DFT results

We ran hybrid DFT (HSE06) on Na3BeF5 (I4/mcm) and found that its theoretical minimum direct band gap is 8.57 eV. When Mg3H4O (Cmcm) is calculated with r2SCAN+rVV10, the lattice contribution to the thermal conductivity along a at 300 K (Boltzmann transport, r2SCAN functional) is 15.86 W m-1 K-1, the κ_L along b at 300 K (r2SCAN, phonon BTE) is 10.28 W m-1 K-1, the κ_L along c at 300 K (r2SCAN-BTE) is 21.41 W m-1 K-1, the Λ_50 at 300 K (phonon BTE, r2SCAN) is 65.6 nm, the lattice contribution to the thermal conductivity at 300 K (directional average, single isotope per element, r2SCAN + BTE) is 16.41 W m-1 K-1 and the τ_4ph⁻¹/τ_tot⁻¹ for heat-carrying modes (r2SCAN-BTE, T = 300 K) is 7.0 %. We ran r2SCAN+rVV10 on the (103) surface of Zr3Co3CuSnBi2 (Imm2) (no spin) (remark: may be polar) and found that its γ_surf is 1.9 J m⁻². When Sn2GeTeSe2 (Pnma) is calculated with r2SCAN+rVV10, the ΔE_f is -0.3 eV per atom. When SrTi2SnO6 (Fm-3m) is calculated with DFT (r2SCAN), the volumetric mass density is 5.52 g/cc, the signed distance to the hull of all other phases (positive above) is 99 meV atom⁻¹ and the atomisation energy per atom is 6.04 eV per atom. We ran r2SCAN+U on Co2AuO4H (R-3m) and found that its average volume per atom is 9 Å³ per atom. Measurements on AgGaSe2 (I-42d) find an electronic permittivity of 6.8 (chalcopyrite). When chalcopyrite silver gallium selenide (I-42d) is calculated with DFT (r2SCAN), the ε_∞ (r2SCAN) is 7.75. We ran hybrid DFT (HSE06) on PbBe15O16 (P3) and found that its theoretical minimum direct band gap is 5.22 eV. When PbBiTe4 (R-3m) is calculated with r2SCANh, the theoretical VBM–CBM gap is 0.9 eV. We ran r2SCAN+rVV10 on InSi2AsSe6 (P-31c) and found that its net magnetization is 0.0 μB/atom. When GeRuO4 (Cmmm) is calculated with DFT (r2SCAN), the pressure derivative of the highest zone-centre vibrational frequency is 5.48 cm⁻¹ per GPa, the mode Grüneisen parameter of the highest-frequency zone-center phonon is 1.75, the dω/dP of the highest Raman-active mode is 5.48 cm⁻¹ per GPa, the lowest mode Grüneisen parameter among Γ-point phonons above 50 cm⁻¹ is -4.16, the bulk modulus under hydrostatic pressure is 259 GPa and the highest Γ-point phonon frequency without LO–TO splitting is 812 cm⁻¹. We ran hybrid DFT (HSE06) on KTb2AgSe4 (Cmcm) (remark: 4f levels left out) and found that its theoretical minimum direct band gap is 2.09 eV and its theoretical band gap with SOC is 1.83 eV. When Sc2Mg6N (R-3m) is calculated with DFT (r2SCAN), the average volume per atom is 20 Å³ per atom. When CuPd3O4 (Cmmm) (temperature: 300) is calculated with Boltzmann equation in PET-MAD, on a structure that the potential relaxed and DFT didn't, the proportion of lattice thermal conductivity due to interband phonon tunnelling at 300 K (Boltzmann transport, machine-learned interatomic potential) is 0.00 %, the Γ_4ph/Γ_total of heat-carrying modes (300 K, BTE, ML potential) is 8.0 %, the MLIP-BTE mean free path Λ_50 at 50% thermal conductivity accumulation at 300 K is 112.6 nm, the a-axis lattice thermal conductivity at 300 K (BTE, machine-learned potential) is 36.34 W m-1 K-1, the bb component of the lattice thermal conductivity tensor at 300 K (BTE with MLIP force constants) is 54.47 W m-1 K-1 and the κ_L,c(300 K) from MLIP + phonon BTE is 45.24 W m-1 K-1. When ZnBe2Se3 (P3m1) (temperature: 300, grain: 20) is calculated with Boltzmann equation in PET-MAD, on a structure that the potential relaxed and DFT didn't, the orientationally averaged lattice thermal conductivity κ_lat with grain-boundary scattering (d = 20 nm, T = 300 K, ML potential, BTE) is 4.86 W m-1 K-1. We ran r2SCAN+rVV10 on PbAl6P6Te2S24 (P1) and found that its ΔE_f is -0.6 eV per atom.